Calculated properties

full matrix elements in PBEsol, on HSE06's bands gives ilmenite-type ZnGeO₃ (R3̄) a mobility of electrons from a full-matrix-element calculation of 270 cm² V⁻¹ s⁻¹.
full matrix elements in PBEsol, on HSE06's bands predicts that the indium aluminum nitride InAlN₂ (Pmc2₁) has a mobility of electrons from a full-matrix-element calculation of 800 cm² V⁻¹ s⁻¹.
full matrix elements in PBEsol, on HSE06's bands gives the rubidium silver tin telluride Rb₂Ag₂SnTe₄ (Fmm2) a mobility of electrons from a full-matrix-element calculation of 110 cm² V⁻¹ s⁻¹ and a μh from full matrix elements of 50 cm² V⁻¹ s⁻¹.
full matrix elements in PBEsol, on HSE06's bands gives the silver copper gallium oxide AgCuGa₂O₄ (P6̄m2) a mobility of electrons from a full-matrix-element calculation of 210 cm² V⁻¹ s⁻¹.
full matrix elements in PBEsol, on HSE06's bands predicts that the barium strontium oxide BaSr₄O₅ (C2/m) has a mobility of electrons from a full-matrix-element calculation of 53 cm² V⁻¹ s⁻¹.
full matrix elements in PBEsol, on HSE06's bands gives Ag2BeSnS4 (I-4) (carriers: electrons) a mobility of electrons from a full-matrix-element calculation of 380 cm² V⁻¹ s⁻¹.
full matrix elements in PBEsol, on HSE06's bands predicts that K3Cd2SbO6 (C2/m) has a mobility of electrons from a full-matrix-element calculation of 98 cm² V⁻¹ s⁻¹.
full matrix elements in PBEsol, on HSE06's bands predicts that BaZnOTe (P6₃mc) has a mobility of electrons from a full-matrix-element calculation of 180 cm² V⁻¹ s⁻¹ and a μh from full matrix elements of 48 cm² V⁻¹ s⁻¹.
full matrix elements in PBEsol, on HSE06's bands predicts that SrZn2O3 (Pmn21) (carriers: electrons) has a mobility of electrons from a full-matrix-element calculation of 130 cm² V⁻¹ s⁻¹.
full matrix elements in PBEsol, on HSE06's bands gives the silver gallium aluminum sulfide Ag₂GaAlS₄ (I4̄) a mobility of electrons from a full-matrix-element calculation of 360 cm² V⁻¹ s⁻¹.
full matrix elements in PBEsol, on HSE06's bands gives the silver aluminum telluride AgAlTe₂ (I4̄2d) (carriers: electrons) a mobility of electrons from a full-matrix-element calculation of 1200 cm² V⁻¹ s⁻¹.
full matrix elements in PBEsol, on HSE06's bands predicts that CsSH (I4/m) has a mobility of electrons from a full-matrix-element calculation of 16 cm² V⁻¹ s⁻¹.
full matrix elements in PBEsol, on HSE06's bands gives the silver indium aluminum selenide Ag₂InAlSe₄ (I4̄) a mobility of electrons from a full-matrix-element calculation of 830 cm² V⁻¹ s⁻¹.
full matrix elements in PBEsol, on HSE06's bands predicts that CuHg2BS4 (I-4) has a mobility of electrons from a full-matrix-element calculation of 530 cm² V⁻¹ s⁻¹.
full matrix elements in PBEsol, on HSE06's bands predicts that chalcopyrite-type LiPN₂ has a mobility of electrons from a full-matrix-element calculation of 300 cm² V⁻¹ s⁻¹.
full matrix elements in PBEsol, on HSE06's bands gives CuSi₂P₃ (Cc) a mobility of electrons from a full-matrix-element calculation of 450 cm² V⁻¹ s⁻¹.